{"compound": "wurtzite Al0.67Sc0.33N with Be on 18.8% of the cation sites and compensating vacancies on 6.25% of the N sites", "system": "stress-free, one quasi-random Al23Sc16Be9N45 cell", "method": "HSE06 hybrid DFT", "remark": "the same calculation in r2SCAN+rVV10 missed its lab check", "kt² [%]": 24.0}
{"compound": "gas-phase negative ion formation via e⁻ + CHF2O → COF2⁻ + H", "system": "parent molecule: difluoromethoxy radical", "method": "r2SCAN-D4//ωB97X-D3(BJ)", "remark": "not checked against measurements", "thermochemical threshold Eth(0 K) [eV]": 0.09}